Calculated properties

CaMg(PO4)F (C2/c); r²SCAN; hole mass (at 11° from [101]) 3.9 m_e; hole mass (along b) 10 m_e; hole mass (at 7° from [10−1]) 14 m_e
I6Li2Pt (#148); r²SCAN+rVV10; hole mass (in the ab plane) 3.0 m_e; hole mass (along c) 0.72 m_e